strontium cadmium tin oxide (SrCdSn2O6) (C2/m, #12); HSE06; average volume per atom: 15.9 A^3/atom
Li2BiO2(OH) (P21/m); r2SCAN+D4; enthalpy of formation: -1.62 eV atom⁻¹
MgZr2CF4 (R-3m, #166); r2SCAN+rVV10; average volume per atom: 12.1 A^3/atom
intermetallic ScPtCd (Cmcm, #63); PBEsol; crystal density: 10.61 g/cm3; density of states at the Fermi level: 0.63 per eV per atom
copper aluminum oxide (Cu3AlO2) (P-3m1, #164); rev-vdW-DF2; crystal density: 6.38 g/cm3; E_hull (compound itself excluded from the hull): 97 meV per atom; density of states at the Fermi level: 0.19 per eV per atom
rubidium thallium titanium oxide (RbTlTiO3) (Cmcm, #63); r2SCAN; crystal density: 5.57 g/cm3; E_hull (compound itself excluded from the hull): 13 meV per atom; cohesive energy per atom: 5.01 eV atom⁻¹
intermetallic Rh2IrPt4Cu2 (I4mm, #107); PBEsol; average volume per atom: 13.8 A^3/atom
intermetallic TaPdPt2 (P21/m, #11); PBEsol, at 300 K with vibrations; PBEsol volume at 300 K including vibrational effects: 15.31 A^3/atom